We ran r²SCAN on an O vacancy with added H near the interface of amorphous HfO2 on amorphous InGaZn4O7 (1.8 Å into the amorphous HfO2 from interface 1) (remark: one site in one model; the defect moves or rebonds away from this site; a lower structure may be missing; the passivant doesn't stay bonded at the defect; not checked against measurements) and found that its Eb (positive if bound) vs. interstitial H 4.7 Å into amorphous HfO2, EF at the valence band maximum of amorphous InGaZn4O7 is -0.76 eV, its hydrogen binding energy with respect to interstitial H 4.7 Å into amorphous HfO2 (positive = bound), Fermi level in the middle of the amorphous InGaZn4O7 band gap is -0.76 eV and its binding energy (positive if bound) relative to interstitial H 4.7 Å into the amorphous HfO2, Fermi level at the CBM of amorphous InGaZn4O7 is -0.76 eV.